Computed values

## CrCoAs (P4/nmm), +4.5% biaxial strain in the (001) plane
PET-OMat-S (machine-learned potential) results
strain energy per atom: 22.99 meV/atom
mean in-plane stress (negative in compression): 6.516 GPa

## tetragonal GaScN2 (P4/mmm, tetragonal), -0.8% uniaxial strain along [110]
PBE results
strain energy per atom: 0.582 meV/atom
axial stress under uniaxial loading (tensile positive): -2.198 GPa

## tetragonal Cu2MgSe2 (P-4m2, tetragonal), +1% uniaxial strain along [100], other dimensions held
PBE+D3(BJ) results
strain energy per atom: 0.708 meV/atom
axial stress under uniaxial loading (tensile positive): 1.113 GPa

## orthorhombic TiSrO3 (Amm2, orthorhombic), -2% biaxial strain in the (010) plane
MACE-MPA-0 (machine-learned potential) results
strain energy per atom: 10.50 meV/atom
mean in-plane stress (negative in compression): -7.113 GPa

## orthorhombic MoWGe2Si2 (Amm2, orthorhombic), +2% biaxial strain in the (001) plane
PET-OMAD-S (machine-learned potential) results
strain energy per atom: 14.40 meV/atom
mean in-plane stress (negative in compression): 7.915 GPa

## rhombohedral CrTiC2 (R-3m, rhombohedral), +1.5% biaxial strain in the (11-20) plane, other dimensions held
PET-OMAD-S (machine-learned potential) results
strain energy per atom: 8.411 meV/atom
mean in-plane stress (negative in compression): 9.980 GPa

## Ba2ZrTiO6 (P4/mmm), -2% uniaxial strain along [001]
PET-MAD-S 1.6+D3(BJ) (machine-learned potential) results
strain energy per atom: 5.066 meV/atom
axial stress under uniaxial loading (tensile positive): -6.107 GPa

## cuprite Cu2O, +2.4% biaxial strain in the (110) plane
PBE results
strain energy per atom: 2.051 meV/atom
mean in-plane stress (negative in compression): 1.153 GPa

## CaTl2Si2 (P4mm), -1% biaxial strain in the (110) plane
SevenNet-0 (machine-learned potential) results
strain energy per atom: 0.999 meV/atom
mean in-plane stress (negative in compression): -0.524 GPa

## monoclinic Ge3Si3N8 (C2, monoclinic), +1.2% biaxial strain in the (010) plane
SevenNet-l3i5 (machine-learned potential) results
strain energy per atom: 2.878 meV/atom
mean in-plane stress (negative in compression): 3.612 GPa

## monoclinic V2BiLiO7 (C2, monoclinic), -0.8% uniaxial strain along [001]
MACE-MPA-0 (machine-learned potential) results
strain energy per atom: 0.208 meV/atom
axial stress under uniaxial loading (tensile positive): -0.555 GPa

## orthorhombic Al8MoTi3 (Imm2, orthorhombic), +1.5% biaxial strain in the (001) plane
EAM (force field) results
strain energy per atom: 0.938 meV/atom
mean in-plane stress (negative in compression): 0.504 GPa

## cubic AlCs3F6, -0.5% uniaxial strain along [110]
PET-MAD-S 1.6 (machine-learned potential) results
strain energy per atom: 0.040 meV/atom
axial stress under uniaxial loading (tensile positive): -0.128 GPa

## wurtzite BeO (P63mc, hexagonal), -0.8% uniaxial strain along [0001]
PBEsol+D3(BJ) results
strain energy per atom: 0.682 meV/atom
axial stress under uniaxial loading (tensile positive): -3.795 GPa

## HfTiV2O8 (Cmm2), +2% biaxial strain in the (010) plane
PET-OMat-S (machine-learned potential) results
strain energy per atom: 14.21 meV/atom
mean in-plane stress (negative in compression): 9.939 GPa

## tetragonal Ni6FeMn (P4/mmm, tetragonal), -0.8% biaxial strain in the (001) plane
MEAM (force field) results
strain energy per atom: 1.006 meV/atom
mean in-plane stress (negative in compression): -1.804 GPa